Computed values

crystal	space group	case	method	B<sub>0</sub> [GPa]
Ta2VFe2Co	C2/m	-	GGA-PBEsol	256
pyrite-type palladium diselenide	-	under an applied pressure of 4 GPa	GGA-PBEsol	117
NaYPoTe	R-3m	-	PET-MAD-S 1.6+D3(BJ) (machine-learned potential)	32
Ir2PdMg3	Cmmm	-	GGA-PBEsol	139
Zr<sub>3</sub>Mn<sub>3</sub>Co<sub>3</sub>Si<sub>2</sub>Ge	Imm2	-	GGA-PBEsol	207
Ga2AlBi3	#25	-	GGA-PBEsol	42
HfPb<sub>2</sub>GeO<sub>8</sub>	Imm2	-	PET-OMat-S+D3(BJ) (machine-learned potential)	163
Sr2In2O5	I-42m	-	MACE-MPA-0 (machine-learned potential)	95